crystal	theory	remark	out-of-plane height of Al above the monolayer's outer atomic plane in the +1 charge state [Å]	net atomic charge of Al from Bader analysis, charge state +1 [e]	overall spin moment when the charge is 0 [Bohr magnetons]	d_NN(Al–S), q = 0 [Å]	out-of-plane height of Al above the monolayer's outer atomic plane in the 0 charge state [Å]	net atomic charge of Al from Bader analysis, charge state 0 [e]
single aluminum atom adsorbed on a suspended GaS monolayer	HSE06	such sites, shapes and spins missed their lab check	2.00	0.84	1	2.63	1.96	0.81